Simulation summary

Task: estimate the harmonic transition-state theory on r2SCAN+rVV10//rev-vdW-DF2 result for Al(N(CH$_3$)$_2$)(ads) → Al(ads) + N(CH$_3$)$_2$(ads) on Mo(110) (remark: the same calculation in rev-vdW-DF2 missed its lab check on barriers).
Answer: log10 of the forward rate constant in s⁻¹ (200 °C) 6.3, log10 of the forward rate constant in s⁻¹ (300 °C) 7.5, log10 of the forward rate constant in s⁻¹ (400 °C) 8.3 and log10 of the backward rate constant in s⁻¹ (300 °C, per site at unit coverages) 6.2

Q: What does harmonic transition-state theory on optB88-vdW//rev-vdW-DF2 give for loss of one Cl atom from adsorbed SiClF$_2$ to the surface, forming SiF$_2$* and Cl*, on Si-terminated TaSi$_2$(10$\bar{1}$2) (remark: the same calculation in rev-vdW-DF2 missed its lab check on barriers)?
A: The log10 of the forward rate constant in s⁻¹ (200 °C) is 9.3, the log10 of the forward rate constant in s⁻¹ (300 °C) is 9.9, the log10 of the forward rate constant in s⁻¹ (400 °C) is 10.2 and the log10 of the backward rate constant in s⁻¹ (300 °C, per site at unit coverages) is 9.2.

Q: What does harmonic transition-state theory on RPBE//rev-vdW-DF2 give for the reaction CCHCHCO* → CCHCHC* + O* on Rh(211)?
A: The log10 of the forward rate constant in s⁻¹ (200 °C) is 0.7, the log10 of the forward rate constant in s⁻¹ (300 °C) is 2.8, the log10 of the forward rate constant in s⁻¹ (400 °C) is 4.2 and the log10 of the backward rate constant in s⁻¹ (300 °C, per site at unit coverages) is 0.8.

Q: What does harmonic transition-state theory on rev-vdW-DF2 give for the reaction Co(CH2CHCH)(CO)3* → Co(CO)3* + CH2CHCH* on Co(0001) (remark: this method missed its lab check on barriers; the saddle is mainly another motion than the bond's breaking)?
A: The log10 of the forward rate constant in s⁻¹ (200 °C) is 10.1, the log10 of the forward rate constant in s⁻¹ (300 °C) is 10.7 and the log10 of the forward rate constant in s⁻¹ (400 °C) is 11.1.

Task: estimate the harmonic transition-state theory on RPBE//rev-vdW-DF2 result for the elementary step CH$_2$CHCH$_2$* + * → CH$_2$CCH$_2$* + H* on Ru(0001).
Answer: log10 of the forward rate constant in s⁻¹ (200 °C) 10.5, log10 of the forward rate constant in s⁻¹ (300 °C) 11.0, log10 of the forward rate constant in s⁻¹ (400 °C) 11.3 and log10 of the backward rate constant in s⁻¹ (300 °C, per site at unit coverages) 8.8

Q: What does harmonic transition-state theory on RPBE//rev-vdW-DF2 give for AlH(CH$_3$)Cl* dissociation to AlHCl* + CH$_3$* on Al$_3$Ta(110)-Al?
A: The log10 of the forward rate constant in s⁻¹ (200 °C) is 4.2, the log10 of the forward rate constant in s⁻¹ (300 °C) is 5.7, the log10 of the forward rate constant in s⁻¹ (400 °C) is 6.7, the log10 of the backward rate constant in s⁻¹ (300 °C, per site at unit coverages) is 9.9 and the log10 of the reaction probability per collision from the gas (300 °C) is -0.9.

Q: What does harmonic transition-state theory on optB88-vdW//rev-vdW-DF2 give for the loss of one N atom from adsorbed CH$_3$N to the Al/Sc-terminated Al$_3$Sc(111) surface, leaving CH$_3$* and N* (remark: the same calculation in rev-vdW-DF2 missed its lab check on barriers)?
A: The log10 of the forward rate constant in s⁻¹ (200 °C) is -4.2, the log10 of the forward rate constant in s⁻¹ (300 °C) is -0.9, the log10 of the forward rate constant in s⁻¹ (400 °C) is 1.4 and the log10 of the backward rate constant in s⁻¹ (300 °C, per site at unit coverages) is -0.7.

Task: estimate the harmonic transition-state theory on optB88-vdW//rev-vdW-DF2 result for the reaction BH2Br* → BHBr* + H* on W(110) (remark: the same calculation in rev-vdW-DF2 missed its lab check on barriers).
Answer: log10 of the forward rate constant in s⁻¹ (200 °C) 9.3, log10 of the forward rate constant in s⁻¹ (300 °C) 10.1, log10 of the forward rate constant in s⁻¹ (400 °C) 10.7, log10 of the backward rate constant in s⁻¹ (300 °C, per site at unit coverages) 8.7 and log10 of the reaction probability per collision from the gas (300 °C) 0.0

Task: estimate the harmonic transition-state theory on RPBE//rev-vdW-DF2 result for chlorine loss from adsorbed TiCl$_2$ (TiCl$_2$* → TiCl* + Cl*) on the Si/Ti-terminated C54-TiSi$_2$(131) slab with bulk axes a < b < c (remark: the saddle has no imaginary mode on a rigid slab).
Answer: log10 of the forward rate constant in s⁻¹ (200 °C) 0.1, log10 of the forward rate constant in s⁻¹ (300 °C) 2.3, log10 of the forward rate constant in s⁻¹ (400 °C) 3.9 and log10 of the backward rate constant in s⁻¹ (300 °C, per site at unit coverages) 8.7

Task: estimate the harmonic transition-state theory on r2SCAN+rVV10//rev-vdW-DF2 result for the reaction SiCl2CH3* → SiClCH3* + Cl* on Ir(111) (remark: the same calculation in rev-vdW-DF2 missed its lab check on barriers).
Answer: log10 of the forward rate constant in s⁻¹ (200 °C) 9.7, log10 of the forward rate constant in s⁻¹ (300 °C) 10.2, log10 of the forward rate constant in s⁻¹ (400 °C) 10.5 and log10 of the backward rate constant in s⁻¹ (300 °C, per site at unit coverages) 5.2

Task: estimate the harmonic transition-state theory on rev-vdW-DF2 result for the reaction Al(N(CH3)2)2(iPr-amd)* → Al(N(CH3)2)(iPr-amd)* + N(CH3)2* on Al-terminated θ-CuAl2(001) (iPr-amd: N,N'-diisopropylacetamidinate) (remark: this method missed its lab check on barriers).
Answer: log10 of the forward rate constant in s⁻¹ (200 °C) 6.1, log10 of the forward rate constant in s⁻¹ (300 °C) 7.3, log10 of the forward rate constant in s⁻¹ (400 °C) 8.2, log10 of the backward rate constant in s⁻¹ (300 °C, per site at unit coverages) 4.1 and log10 of the reaction probability per collision from the gas (300 °C) 0.0

Q: What does harmonic transition-state theory on optB88-vdW//rev-vdW-DF2 give for the reaction MoOCl4* + SiH3* → MoOCl3* + SiH3Cl* on Si-terminated hexagonal MoSi2(10-11) (remark: the same calculation in rev-vdW-DF2 missed its lab check on barriers; close to its periodic image, so may depend on the cell's size; only an estimate, as no saddle converged; further bonds break past the saddle)?
A: The log10 of the forward rate constant in s⁻¹ (200 °C, per site at unit coverages) is -6.5, the log10 of the forward rate constant in s⁻¹ (300 °C, per site at unit coverages) is -3.1, the log10 of the forward rate constant in s⁻¹ (400 °C, per site at unit coverages) is -0.8 and the log10 of the backward rate constant in s⁻¹ (300 °C, per site at unit coverages) is -4.9.

Q: What does harmonic transition-state theory on r2SCAN+rVV10//rev-vdW-DF2 give for the elementary step CH$_3$C(C)CH* + * → CH$_3$C(C)C* + H* on Ni(111) (remark: the same calculation in rev-vdW-DF2 missed its lab check on barriers)?
A: The log10 of the forward rate constant in s⁻¹ (200 °C) is 5.9, the log10 of the forward rate constant in s⁻¹ (300 °C) is 7.1, the log10 of the forward rate constant in s⁻¹ (400 °C) is 8.1 and the log10 of the backward rate constant in s⁻¹ (300 °C, per site at unit coverages) is 7.4.

Q: What does harmonic transition-state theory on rev-vdW-DF2 give for loss of one H atom from adsorbed CH$_3$CH to the surface, forming CH$_2$CH* and H*, on Si-terminated NbSi$_2$(10$\bar{1}$2) (remark: this method missed its lab check on barriers)?
A: The log10 of the forward rate constant in s⁻¹ (200 °C) is 7.6, the log10 of the forward rate constant in s⁻¹ (300 °C) is 8.5, the log10 of the forward rate constant in s⁻¹ (400 °C) is 9.2 and the log10 of the backward rate constant in s⁻¹ (300 °C, per site at unit coverages) is 7.4.

Q: What does harmonic transition-state theory on rev-vdW-DF2 give for the dissociation step *SiH$_2$N(CH$_3$)$_2$ → *N(CH$_3$)$_2$ + *SiH$_2$ on the (111) facet of NiSi terminated by both Ni and Si (remark: this method missed its lab check on barriers)?
A: The log10 of the forward rate constant in s⁻¹ (200 °C) is 6.8, the log10 of the forward rate constant in s⁻¹ (300 °C) is 7.9, the log10 of the forward rate constant in s⁻¹ (400 °C) is 8.7 and the log10 of the backward rate constant in s⁻¹ (300 °C, per site at unit coverages) is 6.7.

Task: estimate the harmonic transition-state theory on optB88-vdW//rev-vdW-DF2 result for the reaction iPr-dad* → CH3CH(CH3)NCHCHNC(CH3)CH3* + H* on Al/Co-terminated CoAl(110) (iPr-dad: 1,4-diisopropyl-1,4-diazabutadiene) (remark: the same calculation in rev-vdW-DF2 missed its lab check on barriers).
Answer: log10 of the forward rate constant in s⁻¹ (200 °C) 5.9, log10 of the forward rate constant in s⁻¹ (300 °C) 7.0, log10 of the forward rate constant in s⁻¹ (400 °C) 7.9, log10 of the backward rate constant in s⁻¹ (300 °C, per site at unit coverages) 5.7 and log10 of the reaction probability per collision from the gas (300 °C) 0.0

Q: What does harmonic transition-state theory on RPBE//rev-vdW-DF2 give for the reaction CHC(O)CH2O* → CHC(O)CHO* + H* on Cu(111)?
A: The log10 of the forward rate constant in s⁻¹ (200 °C) is 3.3, the log10 of the forward rate constant in s⁻¹ (300 °C) is 5.1, the log10 of the forward rate constant in s⁻¹ (400 °C) is 6.4 and the log10 of the backward rate constant in s⁻¹ (300 °C, per site at unit coverages) is 0.3.

Q: What does harmonic transition-state theory on optB88-vdW//rev-vdW-DF2 give for the dissociation of adsorbed HfHN into adsorbed HfN and H on Hf/N-terminated HfN(100) (remark: the same calculation in rev-vdW-DF2 missed its lab check on barriers; the program warned about an electronic state)?
A: The log10 of the forward rate constant in s⁻¹ (200 °C) is 5.0, the log10 of the forward rate constant in s⁻¹ (300 °C) is 6.4, the log10 of the forward rate constant in s⁻¹ (400 °C) is 7.4 and the log10 of the backward rate constant in s⁻¹ (300 °C, per site at unit coverages) is 10.0.

Q: What does harmonic transition-state theory on optB88-vdW//rev-vdW-DF2 give for the reaction HBr* → Br* + H* on N-terminated ε-TaN(10-11) (remark: the same calculation in rev-vdW-DF2 missed its lab check on barriers; the saddle is mainly another motion than the bond's breaking)?
A: The log10 of the forward rate constant in s⁻¹ (200 °C) is 11.7, the log10 of the forward rate constant in s⁻¹ (300 °C) is 11.9, the log10 of the forward rate constant in s⁻¹ (400 °C) is 12.1, the log10 of the backward rate constant in s⁻¹ (300 °C, per site at unit coverages) is -11.5 and the log10 of the reaction probability per collision from the gas (300 °C) is 0.0.

Q: What does harmonic transition-state theory on RPBE//rev-vdW-DF2 give for decomposition of surface-bound SiHI to SiI* and H* on Ru/Si-terminated CsCl-type RuSi (110)?
A: The log10 of the forward rate constant in s⁻¹ (200 °C) is 10.5, the log10 of the forward rate constant in s⁻¹ (300 °C) is 11.0, the log10 of the forward rate constant in s⁻¹ (400 °C) is 11.3 and the log10 of the backward rate constant in s⁻¹ (300 °C, per site at unit coverages) is 10.2.